crystal  case  theory  remark  ΔE_rxn per atom removed (overall reaction) [eV]
fluorinated m-ZrO2(-111) with 18.0 F/nm²  reaction Zr* + 4 F* + 3 CH4(g) → Zr vacancy + ZrF(CH3)3(g) + 3 HF(g) at a top Zr atom (originally bonded to 6 F; already out on the surface, 6.4 Å from its lattice site), in a rebuilt form of the surface, 1.33 nm² cell  r2SCAN+rVV10  this method missed its lab check on which materials etch; the last uptake includes an O atom's return to its site; the surface has many rebuilt forms, and lower ones may exist; the surface is metastable, as it has a lower form  9.96